Calculated properties

Compound; Case; Functional; Remark; Result
NH3 adsorbed on Ru(0001) precovered with 9.8 CH per nm²; 1.02 nm² cell; optB88-vdW//rev-vdW-DF2; the same calculation in rev-vdW-DF2 missed its lab check on clean surfaces; "ΔE_ads (negative for stable adsorption) -1.05 eV; ΔE_ads relative to the clean surface (positive = weaker adsorption) 0.12 eV"
surface-bound H2O on IrSi (011) in the b < a < c axis setting, Si-terminated; -; r²SCAN+rVV10//rev-vdW-DF2; the same calculation in rev-vdW-DF2 missed its lab check; ΔE_ads (negative for stable adsorption) -0.92 eV
SiMe3F adsorbed on Si(111), with one H on each top Si atom; coverage 0.87 per nm², intact; r²SCAN+rVV10; not checked against measurements; binding energy to the surface (negative if bound) -0.25 eV
SiMe2Cl2 adsorbed on fluorinated monoclinic HfO2(-111), with 18.3 F per nm²; coverage 0.76 per nm², intact; ωB97M-V//r²SCAN+rVV10; "not checked against measurements; the surface is metastable, as it has a lower form"; binding energy to the surface (negative if bound) -0.64 eV
SiH4 adsorbed on Mo(110) already carrying 5.3 Cl adatoms per square nanometre; 1.12 nm² cell; rev-vdW-DF2; "this method missed its lab check on clean surfaces; the layer rearranges into a higher form than its reference, and a lower one may exist; it may split as it lands"; ΔE_ads (negative for stable adsorption) -1.66 eV
O2/H/Si0.5Ge0.5(100)-(2×1) with 1 ML H, i.e. one H per surface dimer atom; coverage 0.82 per nm², intact; ωB97M-V//r²SCAN+rVV10; "not checked against measurements; one random arrangement of the alloy; at best metastable, as a reacted form is lower in r2SCAN+rVV10; a bond of the surface opens"; binding energy to the surface (negative if bound) -0.20 eV
Rh(EtCp)(cod) adsorbed on Rh(211); cod: 1,5-cyclooctadiene; rev-vdW-DF2; "this method missed its lab check; some starts fell apart, so it may be short-lived"; "ΔE_ads (negative for stable adsorption) -3.24 eV; formation energy, ΔE_form, using solid Rh, CH4 gas and H2 gas as references 11.76 eV"
SiH3(NMe2) adsorbed on bare bixbyite In2O3(111); coverage 0.56 per nm², intact; RPBE-D3//r²SCAN+rVV10; "not checked against measurements; partly dissociated, with a bond stretched by over 18%; at best metastable, as a reacted form is lower in r2SCAN+rVV10"; binding energy to the surface (negative if bound) -0.96 eV
HI adsorbed on the Si-terminated Mo5Si3(110) surface; -; rev-vdW-DF2; "this method missed its lab check; some starts fell apart, so it may be short-lived"; ΔE_ads (negative for stable adsorption) -0.52 eV
MeCpH adsorbed on bare Cu(111); coverage 1.14 per nm², intact; rev-vdW-DF2; the same calculation in r2SCAN+rVV10 missed its lab check; binding energy to the surface (negative if bound) -0.71 eV
Hf(NMe2)4 adsorbed on bare AlN(10-10); coverage 0.59 per nm², intact; r²SCAN+rVV10; "not checked against measurements; partly dissociated, with a bond stretched by over 18%"; binding energy to the surface (negative if bound) -5.75 eV
RuCp2 adsorbed on bare GaAs(110); coverage 0.74 per nm², intact; r²SCAN+rVV10; this method missed its lab check; binding energy to the surface (negative if bound) -0.67 eV
cyclic CH(SiI3)CHCHCHCH adsorbed on the Si-terminated TiSi(210) surface (lattice parameters b < c < a); -; optB88-vdW//rev-vdW-DF2; the same calculation in rev-vdW-DF2 missed its lab check; "ΔE_ads (negative for stable adsorption) -2.25 eV; formation energy (gas-phase reference states: HI, SiH4, CH4, H2) 1.47 eV"
Ta(NMe2)5 adsorbed on a free monolayer of WSe2; coverage 0.66 per nm², intact; RPBE-D3//r²SCAN+rVV10; not checked against measurements; binding energy to the surface (negative if bound) -0.93 eV
SiF3CH3 adsorbed on Ni-terminated δ-Ni2Si(100) (axes b < a < c); -; r²SCAN+rVV10//rev-vdW-DF2; the same calculation in rev-vdW-DF2 missed its lab check; "ΔE_ads (negative for stable adsorption) -0.61 eV; formation energy (gas-phase reference states: CH4, SiH4, HF, H2) -4.73 eV"
TaCl5 adsorbed on α-cristobalite SiO2(101) with 4.9 Si-CH3 per nm²; coverage 0.61 per nm², intact; RPBE-D3//r²SCAN+rVV10; not checked against measurements; binding energy to the surface (negative if bound) -0.39 eV
H2S adsorbed on fluorinated anatase TiO2(001), with 4.7 terminal F per nm²; coverage 0.78 per nm², intact; RPBE-D3//r²SCAN+rVV10; "not checked against measurements; the real surface's reconstruction is left out"; binding energy to the surface (negative if bound) -0.40 eV
SiH3(NiPr2) on clean α-Al2O3(0001); coverage 0.73 per nm², intact; HSE06-D3//r²SCAN+rVV10; "not checked against measurements; at best metastable, as a reacted form is lower in r2SCAN+rVV10"; binding energy to the surface (negative if bound) -2.12 eV
atomic oxygen on hydrogen-terminated germanium (100) (2×1) with one hydrogen per dimer atom; coverage 0.78 per nm²; HSE06-D3//r²SCAN+rVV10; "not checked against measurements; at best metastable, as a reacted form is lower in r2SCAN+rVV10; a bond of the surface opens"; "binding energy to the surface (negative if bound) -5.09 eV; adsorption energy per half O2 molecule consumed, free O2 as reference -2.37 eV"
adsorption structure of CF2 on bare, non-hydroxylated β-Ga2O3(010); coverage 0.73 per nm², intact; HSE06-D3//r²SCAN+rVV10; "not checked against measurements; the surface is metastable, as it has a lower form; at best metastable, as a reacted form is lower in r2SCAN+rVV10; a bond of the surface opens"; binding energy to the surface (negative if bound) -2.67 eV
AlMe3 adsorbed on bare wurtzite ZnO(10-10); coverage 0.75 per nm², intact; RPBE-D3//r²SCAN+rVV10; "not checked against measurements; counts from the monomer, though the vapour can be largely dimers; at best metastable, as a reacted form is lower in r2SCAN+rVV10"; binding energy to the surface (negative if bound) -2.31 eV
Hf(NEt2)4 adsorbed on amorphous Si3N4 with 4.3 NH2 and 4.3 NH per nm²; coverage 0.43 per nm², intact; r²SCAN+rVV10; "not checked against measurements; one small patch, and a learned potential made the glass; the surface is metastable, as it has a lower form"; binding energy to the surface (negative if bound) -1.15 eV
CO on the Mo/Si-terminated (110) surface of tetragonal MoSi2; -; optB88-vdW//rev-vdW-DF2; the same calculation in rev-vdW-DF2 missed its lab check; "ΔE_ads (negative for stable adsorption) -1.99 eV; formation energy relative to CH4(g), H2O(g) and H2(g) 0.64 eV"
CH3F on Ir(211); -; RPBE//rev-vdW-DF2; the same calculation in rev-vdW-DF2 missed its lab check; "ΔE_ads (negative for stable adsorption) 0.09 eV; formation energy relative to CH4(g), HF(g) and H2(g) 1.30 eV"